DFT results

According to HSE06, the (110) surface of LuPb2 in I4/mmm (10.9 Å film) (remark: doubtful: it includes the strain energy of another functional's geometry) has a specific surface energy of 0.63 J m⁻². According to HSE06, the (100) face of tetragonal francium magnesium fluoride (Fr2MgF4) in I4/mmm (d_slab = 4.2 Å) has a specific surface energy of 0.24 J m⁻². According to HSEsol, the (100) face of orthorhombic zirconium cobalt germanide (Zr3CoGe2) in Pnma (d_slab = 16.0 Å) (remark: doubtful: it includes the strain energy of another functional's geometry) has a specific surface energy of 1.94 J m⁻². According to r2SCAN, the hexagonal intermetallic MgScGa (10-10) surface in P-62m (d_slab = 12.0 Å) has a specific surface energy of 1.47 J m⁻². According to r2SCAN, the (100) face of tetragonal lead telluride (PbTe2) in I4/mcm (d_slab = 6.9 Å) has a specific surface energy of 0.26 J m⁻². According to HSE06, the (001) face of cubic molybdenum platinum nitride (Mo3Pt2N) in P4_132 (d_slab = 6.8 Å) (remark: doubtful: it includes the strain energy of another functional's geometry) has a specific surface energy of 2.91 J m⁻². According to r²SCAN+SOC, the orthorhombic intermetallic NbMo4 (010) surface in Fmmm (d_slab = 6.7 Å) (remark: doubtful: it includes the strain energy of another functional's geometry) has a specific surface energy of 2.97 J m⁻². According to PBEsol+U, the (10-10) surface of Rb2AgCoCl6 in P-3m1 (5.9 Å film) (remark: doubtful: it includes the strain energy of another functional's geometry) has a specific surface energy of 0.11 J m⁻². At the r²SCAN+SOC level, the (010) face of orthorhombic yttrium molybdenum nitride (YMoN3) in Ama2 (d_slab = 14.4 Å) (remark: doubtful: it includes the strain energy of another functional's geometry) shows a specific surface energy of 1.04 J m⁻². At the r2SCAN level, the tetragonal intermetallic PdAu4Ag4 (001) surface in I4/mmm (d_slab = 8.0 Å) shows a specific surface energy of 1.14 J m⁻². At the LDA+U+SOC level, the (11-20) face of trigonal cesium yttrium manganese bromide (CsYMnBr6) in P312 (d_slab = 3.5 Å) (remark: doubtful: it includes the strain energy of another functional's geometry) shows a specific surface energy of 0.21 J m⁻². At the HSE06 level, the (001) face of orthorhombic strontium magnesium germanide (SrMgGe) in Pnma (d_slab = 12.7 Å) shows a specific surface energy of 0.75 J m⁻². According to MACE-MPA-0 (machine-learned potential), the (100) face of tetragonal barium manganese rhodium phosphide (BaMnRhP2) in I-4m2 (d_slab = 7.8 Å) has a specific surface energy of 1.05 J m⁻². According to MACE-MPA-0 (machine-learned potential), the (100) surface of U2Co2In in P4/mbm (11.0 Å film) has a specific surface energy of 1.58 J m⁻². According to PBEsol, the (100) face of orthorhombic potassium copper vanadium sulfide (K2CuVS4) in Fddd (d_slab = 4.0 Å) has a specific surface energy of 0.97 J m⁻². At the HSE12s level, the (10-10) surface of Ni6Ge2Si in P-62m (5.6 Å film) (remark: doubtful: it includes the strain energy of another functional's geometry) shows a specific surface energy of 1.91 J m⁻². According to r2SCAN, the (11-20) face of hexagonal tantalum tungsten nitride (Ta2WN3) in P-6m2 (d_slab = 8.7 Å) has a specific surface energy of 2.61 J m⁻². According to MACE-MPA-0 (machine-learned potential), the orthorhombic intermetallic Y3Co (001) surface in Pnma (d_slab = 9.3 Å) has a specific surface energy of 0.91 J m⁻². According to PBEsol, the tetragonal intermetallic ZrTiPd2 (110) surface in P4/mmm (d_slab = 8.7 Å) has a specific surface energy of 1.73 J m⁻². According to r²SCAN+D3(BJ)-ATM, the (101) face of tetragonal potassium thallium selenide (KTlSe2) in I4/mcm (d_slab = 13.2 Å) has a specific surface energy of 0.46 J m⁻². At the r2SCAN level, the orthorhombic intermetallic Ir2NiCu2Al5 (010) surface in Amm2 (d_slab = 8.3 Å) shows a specific surface energy of 1.50 J m⁻². According to vdW-DF2, the monoclinic Cl4IRb5 (100) surface in C2/m (d_slab = 20.5 Å) has a specific surface energy of 0.31 J m⁻². At the PBEsol level, the orthorhombic AlAsGaSb (010) surface in Pmc2_1 (d_slab = 7.2 Å) shows a specific surface energy of 0.49 J m⁻². At the r2SCAN level, the monoclinic intermetallic Fe5Rh (100) surface in C2/m (d_slab = 8.6 Å) shows a specific surface energy of 2.50 J m⁻².